DFT results

Compound  Symmetry  Functional  Remark  Highest-frequency Γ mode without LO–TO splitting [1/cm]
rhombohedral Pb5SSeTe3  R3m  HSE  without LO-TO splitting  216